Experimentally, Al2Pt (Fm-3m) has a density of 7.963 g/cm³ (X-ray) and a = 5.91 Å (fluorite, 298 K). At the DFT (PBE) level, fluorite-type Al2Pt (Fm-3m, cubic) shows a volumetric mass density of 7.874 g cm⁻³, an average distance from each atom to its closest neighbor of 2.574 Å, a lattice constant a of 5.945 Å and a mean Al-site bond distance (CN = 4) of 2.574 Å.

At the DFT (PBEsol) level, Co2NiRh (P3m1, trigonal) shows a volumetric mass density of 10.18 g cm⁻³, an average distance from each atom to its closest neighbor of 2.453 Å, a lattice constant a of 2.553 Å, a unit-cell edge length c of 8.075 Å and a mean Ni-site bond distance (CN = 12) of 2.535 Å.